Calculated properties

Task: estimate the DFT-HSE06 result for K7In7Al2S16 [P1].
Answer: calculated energy band gap 2.60 eV

Task: estimate the HSE06+D3 result for Y2GaAlS6 [R3m].
Answer: calculated energy band gap 2.10 eV